* monoclinic MoSSe in C2/m, atomically thin sheet, 1 layer: HSE06@PBE electron affinity 3.42 eV
* tetragonal ordered Sn₀.₅Si₀.₅O₂(100) in P4̄2₁m, 4.5 Å film: PBEsol+D3(BJ) electron affinity 5.45 eV
* InSe, zinc at the indium position (ZnIn) in a sheet, 1 in 24: r2SCAN meta-GGA (remark: doubtful) electron affinity 5.49 eV
* rhombohedral ordered AlP₀.₂As₀.₈(112̄0) in R3m, 6.0 Å film: DFT (PBE) electron affinity 5.04 eV
* trigonal ordered HgSe₀.₅Te₀.₅(112̄0) in P3m1, 6.6 Å film: r2SCAN meta-GGA electron affinity 4.06 eV
* wurtzite ZnS in P63mc, (10-10) surface, 6.5 Å film: revPBE+D3 electron affinity 3.15 eV; vs measured: ZnS (phase not stated): electron affinity = 3.9 eV (300 K)
* ordered MgBr₀.₅Cl₁.₅, atomically thin sheet: r2SCAN meta-GGA electron affinity 2.60 eV
* t-HfO₂(100), 5.3 Å film: DFT (PBE) electron affinity 2.03 eV; vs measured: HfO2 (phase not stated): electron affinity = 2.5 eV